First-principles data

ZnSr2GeSi2 [P6_3/mmc] was studied in r2SCAN meta-GGA, where its shear elastic modulus equals 30.7 GPa, its Young's modulus equals 77.4 GPa, its ν equals 0.26, its theoretical density equals 4.30 g/cm^3, its bulk modulus −V(∂P/∂V) equals 53.0 GPa and its universal anisotropy index A^U equals 0.57.

NpRbF5 [C2/c] was studied in r2SCAN meta-GGA, where its modulus of the Np atomic spin moment with SO coupling equals 2.40 μB.

antifluorite Rb2Se [Fm-3m] was studied in r2SCAN+rVV10, where its average partial charge on rubidium by Bader partitioning equals 0.76 e and its average partial charge on selenium by Bader partitioning equals -1.52 e.

Within r2SCAN meta-GGA, Zn4Pt2Ir [Cmmm] is found to have a density of states at the Fermi energy including spin-orbit interaction of 0.28 per eV per atom and a cohesive energy with SOC of 3.60 eV/atom.

Within r2SCAN meta-GGA, IrTi3Zr2 [P6_3/mmc] is found to have an average partial charge on zirconium by Bader partitioning of 0.76 e, an average partial charge on titanium by Bader partitioning of 0.45 e and an average partial charge on iridium by Bader partitioning of -2.87 e.

Within r2SCAN meta-GGA, Ag2BaSiO4 [I222] is found to have a hole effective mass along [100] of 0.77 m0, a hole effective mass along b of 1.2 m0 and an effective hole mass along the crystallographic c axis of 1.6 m0.

Ba2PdZn6Al [R-3m] was studied in r2SCAN meta-GGA, where its shortest Pd–Zn bond length equals 2.46 Å, its shortest Zn–Al bond length equals 2.61 Å and its shortest Ba–Zn bond length equals 3.42 Å.

Rh3TbC [Pm-3m] was studied in r2SCAN meta-GGA, where its interband contribution to ε2 at 0.5 eV equals 19, its interband contribution to ε2 at 0.75 eV equals 22, its interband contribution to ε2 at 1 eV equals 24, its interband contribution to ε2 at 1.25 eV equals 26, its interband contribution to ε2 at 1.5 eV equals 23 and its interband contribution to ε2 at 2 eV equals 22.